Computed values

ωB97M-V/SMD//B3LYP-D4 gives the SiF3–NH2 molecule in water (reactant, before attack at the bond written as a dash) a bond order (Wiberg) of the Si–N linkage to the departing fragment of 0.90, a central Si atomic charge (IAO) of 2.10 e, an IAO charge on the leaving N of -1.08 e, a highest occupied molecular orbital (HOMO) energy of -10.824 eV and an energy of the lowest unoccupied molecular orbital (which may be diffuse) of 0.757 eV.